{"formula": "Si(111), with one H on each top Si atom, then modified (added HCl: 3.5 per nm²)", "case": "recoil ejection of SiH3 from the surface, kick along the outward normal to the group SiH3 as a whole, which has 1 Si-Si bond to the surface and whose Si lies 0.89 Å below the highest atom, 1.15 nm² cell at 0 K, one trajectory after a recoil of 3.985 eV", "xc": "r2SCAN molecular dynamics", "gain in potential energy (at 10.48 fs) [eV]": 0.67, "gain in potential energy (at 23.16 fs) [eV]": 1.60, "gain in potential energy (at 38.56 fs) [eV]": 2.34, "gain in potential energy (at 60.56 fs) [eV]": 2.99, "gain in potential energy (at 91.36 fs) [eV]": 3.57}
{"formula": "(-111)-oriented hydroxylated monoclinic HfO2 with 2.3 terminal and 2.3 bridging OH per nm², after 4.6 per nm² of its OH were swapped for F", "case": "one impact of a neutral 50 eV Ar atom, incident along the normal, aimed at a point 0.1 Å from the highest Hf atom, on a line that passes 1.88 Å from F 0.6 Å above the top and 0.10 Å from Hf 0.4 Å below the top, slab at 0 K, depths below the host's highest atom, negative above it", "xc": "r2SCAN molecular dynamics", "remark": "the pseudopotentials make the closest collision's repulsion too high; one trajectory, not a mean", "gain in potential energy (at 0.8 fs) [eV]": -0.02, "gain in potential energy (at 5 fs) [eV]": -0.06, "gain in potential energy (at 9.2 fs) [eV]": -0.06, "gain in potential energy (at 13.4 fs) [eV]": 0.59, "gain in potential energy (at 17.7 fs) [eV]": 8.37, "gain in potential energy (at 22.7 fs) [eV]": 41.54}
{"formula": "clean Si0.5Ge0.5(100) p(2x2) slab with tilted dimers", "case": "one impact of a neutral 35 eV Ar atom, incident along the normal, aimed at a point 0.1 Å from the highest Si atom, on a line that passes 0.10 Å from Si 0.9 Å below the top and 1.97 Å from Ge 3.1 Å below the top, slab at 0 K, depths below the host's highest atom, negative above it", "xc": "r2SCAN molecular dynamics", "remark": "one trajectory, not a mean", "gain in potential energy (at 288.4 fs) [eV]": 19.66}
{"formula": "clean W(110) surface after addition of 3.5 O/nm²", "case": "recoil ejection of W from the surface, kick along the outward normal to the W atom, which has 10 W-W and 1 W-O bonds to the surface and lies 1.15 Å below the highest atom, 0.85 nm² cell at 0 K, one trajectory after a recoil of 12.17 eV", "xc": "r2SCAN molecular dynamics", "gain in potential energy (at 155.31 fs) [eV]": 10.21, "gain in potential energy (at 209.31 fs) [eV]": 10.71, "gain in potential energy (at 275.31 fs) [eV]": 10.83}
{"formula": "4H-SiC(0001) with one H on each top Si atom", "case": "recoil ejection of C from the surface, kick 50° from the outward normal at a random open azimuth to the C atom, which has 4 C-Si bonds to the surface and lies 2.10 Å below the highest atom, 0.98 nm² cell at 0 K, one trajectory after a recoil of 21.06 eV", "xc": "r2SCAN molecular dynamics", "gain in potential energy (at 4.67 fs) [eV]": 6.61, "gain in potential energy (at 10.02 fs) [eV]": 9.43, "gain in potential energy (at 16.2 fs) [eV]": 10.61, "gain in potential energy (at 22.5 fs) [eV]": 12.53, "gain in potential energy (at 28.93 fs) [eV]": 14.23, "gain in potential energy (at 37.51 fs) [eV]": 14.66}
{"formula": "amorphous SiO2 with 4.1 Si-CH3 per nm²", "case": "one impact of a neutral 25 eV H atom, incident along the normal, aimed at a point 0.1 Å from the highest Si atom, on a line that passes 1.28 Å from H 1.7 Å above the top and 1.40 Å from C 0.8 Å above the top, slab at 0 K, depths below the host's highest atom, negative above it", "xc": "r2SCAN molecular dynamics", "remark": "the pseudopotentials make the closest collision's repulsion too low; one trajectory, not a mean; a learned potential made the glass", "gain in potential energy (at 52.4 fs) [eV]": 1.37}
{"formula": "initially bare TiN(100), then modified (N replaced by O: 2.8 per nm²)", "case": "recoil ejection of Ti from the surface, kick along the outward normal to the Ti atom, which has 3 Ti-N and 2 Ti-O bonds to the surface and lies 0.22 Å below the highest atom, 0.71 nm² cell at 0 K, one trajectory after a recoil of 8.224 eV", "xc": "r2SCAN molecular dynamics", "gain in potential energy (at 9.3 fs) [eV]": 0.90, "gain in potential energy (at 19.67 fs) [eV]": 2.29, "gain in potential energy (at 29.48 fs) [eV]": 3.67, "gain in potential energy (at 43.69 fs) [eV]": 5.06, "gain in potential energy (at 60.44 fs) [eV]": 5.99, "gain in potential energy (at 82.9 fs) [eV]": 6.58}
{"formula": "bare (10-10)-oriented GaN surface", "case": "one impact of a neutral 15 eV Ar atom, incident along the normal, on a line that passes 1.79 Å from N at the top and 1.80 Å from Ga 0.3 Å below the top, slab at 0 K, depths below the host's highest atom, negative above it", "xc": "r2SCAN molecular dynamics", "remark": "one trajectory, not a mean", "gain in potential energy (at 1.3 fs) [eV]": -0.04, "gain in potential energy (at 8.9 fs) [eV]": -0.02, "gain in potential energy (at 16.5 fs) [eV]": 0.40, "gain in potential energy (at 24.2 fs) [eV]": 2.28, "gain in potential energy (at 34.2 fs) [eV]": 8.06, "gain in potential energy (at 38.1 fs) [eV]": 10.07}
{"formula": "free sheet of graphene", "case": "one impact of a neutral 50 eV Ar atom, incident at 55° from the normal, on a line that passes 1.92 Å from C at the top and 1.27 Å from C at the top, slab at 0 K, depths below the host's highest atom, negative above it", "xc": "r2SCAN molecular dynamics", "remark": "one trajectory, not a mean", "gain in potential energy (at 26.5 fs) [eV]": 10.46, "gain in potential energy (at 27.4 fs) [eV]": 10.90, "gain in potential energy (at 36.5 fs) [eV]": 13.20, "gain in potential energy (at 54.1 fs) [eV]": 12.41, "gain in potential energy (at 72.1 fs) [eV]": 12.33, "gain in potential energy (at 84.1 fs) [eV]": 12.83}
{"formula": "fluorinated α-Al2O3(0001), with 15.3 bridging F per nm², then modified (O replaced by 2 F: 0.7 per nm²)", "case": "recoil ejection of AlF from the surface, kick along the outward normal to the group AlF as a whole, which has 3 Al-F bonds to the surface and whose Al lies 1.63 Å below the highest atom, 1.37 nm² cell at 0 K, one trajectory after a recoil of 17.78 eV", "xc": "r2SCAN molecular dynamics", "gain in potential energy (at 6.27 fs) [eV]": 1.92, "gain in potential energy (at 12.79 fs) [eV]": 5.25, "gain in potential energy (at 20.15 fs) [eV]": 8.44, "gain in potential energy (at 29.85 fs) [eV]": 11.37, "gain in potential energy (at 43.74 fs) [eV]": 12.56, "gain in potential energy (at 59.68 fs) [eV]": 13.99}
{"formula": "bare WC(0001), ending in W", "case": "recoil ejection of W from the surface, kick along the outward normal to the W atom, which has 3 W-C bonds to the surface and is outermost, 0.88 nm² cell at 0 K, one trajectory after a recoil of 13.21 eV", "xc": "r2SCAN molecular dynamics", "gain in potential energy (at 173.84 fs) [eV]": 11.92, "gain in potential energy (at 231.03 fs) [eV]": 11.95, "gain in potential energy (at 303.81 fs) [eV]": 12.45}
{"formula": "clean Cu(111) surface after addition of 9.1 S/nm²", "case": "recoil ejection of S from the surface, kick along the outward normal to the S atom, which has 3 S-Cu bonds to the surface and is outermost, 0.66 nm² cell at 0 K, one trajectory after a recoil of 6.884 eV", "xc": "r2SCAN molecular dynamics", "gain in potential energy (at 8.45 fs) [eV]": 0.93, "gain in potential energy (at 18.21 fs) [eV]": 2.79, "gain in potential energy (at 30.67 fs) [eV]": 4.26, "gain in potential energy (at 44.03 fs) [eV]": 4.98, "gain in potential energy (at 68.84 fs) [eV]": 5.66, "gain in potential energy (at 98.54 fs) [eV]": 5.96}
{"formula": "reconstructed bare β-Si3N4(0001)", "case": "one impact of a neutral 50 eV Ar atom, incident at 55° from the normal, on a line that passes 0.82 Å from N 0.5 Å below the top and 1.53 Å from Si 1.9 Å below the top, slab at 0 K, depths below the host's highest atom, negative above it", "xc": "r2SCAN molecular dynamics", "remark": "one trajectory, not a mean", "gain in potential energy (at 115.5 fs) [eV]": 26.32, "gain in potential energy (at 156.8 fs) [eV]": 26.13, "gain in potential energy (at 532 fs) [eV]": 10.08}
{"formula": "clean Al(111) surface after addition of 21.8 O/nm²", "case": "recoil ejection of AlO from the surface, kick along the outward normal to the group AlO as a whole with ligands that it shared with its neighbours, which has 4 Al-Al, 3 Al-O and 2 O-Al bonds to the surface and whose Al lies 0.66 Å below the highest atom, 0.83 nm² cell at 0 K, one trajectory after a recoil of 15.28 eV", "xc": "r2SCAN molecular dynamics", "gain in potential energy (at 66.61 fs) [eV]": 11.12, "gain in potential energy (at 83.74 fs) [eV]": 11.03, "gain in potential energy (at 102.73 fs) [eV]": 11.59}
{"formula": "clean Ru(0001) surface after addition of 1.3 S/nm²", "case": "recoil ejection of S from the surface, kick along the outward normal to the S atom, which has 3 S-Ru bonds to the surface and is outermost, 0.76 nm² cell at 0 K, one trajectory after a recoil of 6.482 eV", "xc": "r2SCAN molecular dynamics", "gain in potential energy (at 8.76 fs) [eV]": 1.25, "gain in potential energy (at 19.39 fs) [eV]": 3.28, "gain in potential energy (at 33.94 fs) [eV]": 4.82, "gain in potential energy (at 51.18 fs) [eV]": 5.38, "gain in potential energy (at 80.8 fs) [eV]": 5.81}
{"formula": "monolayer of WSe2", "case": "one impact of a neutral 50 eV Ar atom, incident along the normal, on a line that passes 1.12 Å from Se at the top and 1.16 Å from W 1.7 Å below the top, slab at 0 K, depths below the host's highest atom, negative above it", "xc": "r2SCAN molecular dynamics", "remark": "one trajectory, not a mean", "gain in potential energy (at 0.8 fs) [eV]": -0.02, "gain in potential energy (at 5 fs) [eV]": 0.07, "gain in potential energy (at 9.2 fs) [eV]": 0.84, "gain in potential energy (at 13.5 fs) [eV]": 4.55, "gain in potential energy (at 18.1 fs) [eV]": 15.22, "gain in potential energy (at 20.2 fs) [eV]": 19.94}
{"formula": "hydroxylated anatase TiO2(001), with 4.7 terminal OH per nm²", "case": "recoil ejection of Ti(OH) from the surface, kick along the outward normal to the group Ti(OH) as a whole, which has 4 Ti-O bonds to the surface and whose Ti lies 2.25 Å below the highest atom, 1.28 nm² cell at 0 K, one trajectory after a recoil of 16.73 eV", "xc": "r2SCAN molecular dynamics", "gain in potential energy (at 89.22 fs) [eV]": 12.52, "gain in potential energy (at 107.56 fs) [eV]": 11.69, "gain in potential energy (at 124.94 fs) [eV]": 11.87}
{"formula": "hydroxylated MgO(111), with 13.1 bridging OH per nm²", "case": "recoil ejection of OH from the surface, kick along the outward normal to the group OH as a whole, which has 3 O-Mg bonds to the surface and whose O lies 0.96 Å below the highest atom, 0.91 nm² cell at 0 K, one trajectory after a recoil of 6.9 eV", "xc": "r2SCAN molecular dynamics", "remark": "the fragment may still share charge with the slab where its flight was stopped", "gain in potential energy (at 6.21 fs) [eV]": 0.88, "gain in potential energy (at 13.02 fs) [eV]": 1.97, "gain in potential energy (at 19.26 fs) [eV]": 2.50, "gain in potential energy (at 27.44 fs) [eV]": 3.16, "gain in potential energy (at 36.31 fs) [eV]": 3.51, "gain in potential energy (at 45.31 fs) [eV]": 3.88}
{"formula": "Cl-Ge(111) with one Ge-Cl bond on each topmost Ge atom", "case": "recoil ejection of GeCl from the surface, kick along the outward normal to the group GeCl as a whole, which has 3 Ge-Ge bonds to the surface and whose Ge lies 2.16 Å below the highest atom, 1.25 nm² cell at 0 K, one trajectory after a recoil of 5.81 eV", "xc": "r2SCAN molecular dynamics", "gain in potential energy (at 181.24 fs) [eV]": 4.68, "gain in potential energy (at 221.42 fs) [eV]": 4.48, "gain in potential energy (at 261.61 fs) [eV]": 4.38}
{"formula": "MoS2 monolayer", "case": "one impact of a neutral 50 eV Ar atom, incident at 75° from the normal, on a line that passes 1.74 Å from S at the top and 1.81 Å from S at the top, slab at 0 K, depths below the host's highest atom, negative above it", "xc": "r2SCAN molecular dynamics", "remark": "one trajectory, not a mean", "gain in potential energy (at 125.6 fs) [eV]": 1.86, "gain in potential energy (at 167.1 fs) [eV]": 1.53}
{"formula": "(110)-oriented GaAs with 1.5 × 10¹⁴ chlorine atoms/cm² added to its bare surface", "case": "recoil ejection of GaCl from the surface, kick along the outward normal to the group GaCl as a whole, which has 3 Ga-As bonds to the surface and whose Ga lies 1.79 Å below the highest atom, 1.35 nm² cell at 0 K, one trajectory after a recoil of 5.022 eV", "xc": "r2SCAN molecular dynamics", "gain in potential energy (at 17.08 fs) [eV]": 0.51, "gain in potential energy (at 36.2 fs) [eV]": 1.46, "gain in potential energy (at 57.67 fs) [eV]": 2.30, "gain in potential energy (at 87.1 fs) [eV]": 3.03, "gain in potential energy (at 122.82 fs) [eV]": 3.66, "gain in potential energy (at 185.34 fs) [eV]": 4.03}